{"compound": "wurtzite CdTe", "space_group": "P63mc", "method": "DFT (r2SCAN)", "net spin moment [μB/atom]": 0.00}
{"compound": "LiNbPd6", "space_group": "P63/mmc", "method": "DFT (r2SCAN)", "net spin moment [μB/atom]": 0.00}